Calculated properties

Formula; Space group; System; Theory; Remark; E_f [eV]
Ge7Si5; P3m1, no. 156; neutral Vac(Si) (site 4 of 5), 48-atom cell, Si-rich; GGA-PBEsol; doubtful; 2.11
SrSnP; P4/nmm; neutral Sr vacancy, 24-atom cell, from the pure elements; PET-MAD-S 1.6 (machine-learned potential); -; 5.03
Sn2SiGeO8; Immm, no. 71; neutral Vac(O) (next to 1 Ge, 1 Si and 1 Sn), 24-atom cell, from the pure elements; MACE-MPA-0 (machine-learned potential); -; 3.83
Ba3TaTi2O9; P4/mmm, no. 123; neutral Vac(O) (site 4 of 4), 30-atom cell, from the pure elements; GGA-PBEsol; doubtful: it includes the strain energy of another functional's geometry; 5.96
TaWSSe3; P3m1, no. 156; neutral W(Se) (site 1 of 3), 24-atom cell, from the pure elements; PET-OMat-S (machine-learned potential); doubtful: it includes the strain energy of another functional's geometry; 4.79
delta′-NbN; -; neutral H(i), 36-atom cell, N-rich; PET-OMAD-S (machine-learned potential); -; 1.01
YIn3N4; Pm-3m, no. 221; neutral Vac(Y), 32-atom cell, from the pure elements; MACE-MPA-0 (machine-learned potential); -; 7.65
ScAlN2; P4/mmm, no. 123; neutral Vac(Sc), 32-atom cell, from the pure elements; DFT-LDA; doubtful: it includes the strain energy of another functional's geometry; 9.80
InGa3Al2N6; P3m1; neutral O interstitial, 36-atom cell, from the pure elements; GGA-PBE; -; 0.58
KAgGeF6; F-43m, no. 216; neutral Vac(K), 36-atom cell, from the pure elements; PBEsol+D3(BJ); doubtful: it includes the strain energy of another functional's geometry; 5.45
Sb4Se3Te3; P-1, no. 2; neutral Te(Sb) (next to 4 Se and 2 Te), 30-atom cell, from the pure elements; GGA-PBE; doubtful: it includes the strain energy of another functional's geometry; 0.99
BaTiO3; Pm, no. 6; neutral Vac(O) (next to 1 Ti), 30-atom cell, from the pure elements; MACE-MPA-0 (machine-learned potential); -; 4.86